{"formula": "C10H6Cl2N2S2", "sg": "No. 2", "case": "at 2 GPa", "xc": "rVV10", "calculated bandgap energy [eV]": 2.02}